Simulation summary

Zr$_{4}$FeCo$_{3}$ (I4/mmm, no. 139) was studied in PBEsol (remark: doubtful: it relaxed to a cell whose proportions differ from the given one's by over 8%), where its volume per atom equals 15.5 Å3/atom.

Within r²SCAN, Pd substituting for Ni (next to 12 Ni) in CoNi7 (Fm-3m) (1 in 28) is found to have an a of 7.003 Å, an average distance from the impurity site to the 12 nearest atoms of 2.523 Å and a ΔV$_{atom}$/V$_{atom}$ of 1.496 %.

Within LDA, LaNiCu$_{2}$(11$\bar{2}$0) (R3m, no. 160) (thickness t = 4.1 Å) is found to have an average DOS within approximately ±0.2 eV of the Fermi level of 0.626 states/eV per atom.

ScHfTaO$_{6}$(100) (P4$_{2}$nm, no. 102) (thickness t = 9.6 Å) was studied in MS0, where its electron affinity equals 3.89 eV.

InAl$_{3}$PSb$_{3}$ (Pmm2, no. 25) was studied in SCAN+rVV10, where its theoretical widest gap in the density of states around E$_{F}$ equals 0.691 eV and its theoretical occupied-unoccupied gap equals 0.691 eV.

NbSn(010) (Cmcm, no. 63) (thickness t = 10.2 Å) was studied in PET-OMat-S (machine-learned potential), where its specific surface energy equals 0.88 J/m2.

Within r²SCAN, an Ag dopant on a Rh site (AgRh) (next to 10 Ir and 2 Rh) in Ir$_{5}$Rh$_{3}$ (Cmmm, no. 65) (1 in every 12 substituted) is found to have a substitution energy E$_{sub}$ of 1.68 eV.

Within HSE06, RuRh$_{4}$Al$_{5}$(110) (P4/mmm, no. 123) (thickness t = 8.4 Å) (remark: doubtful: it includes the strain energy of another functional's geometry) is found to have a specific surface energy of 2.30 J/m2.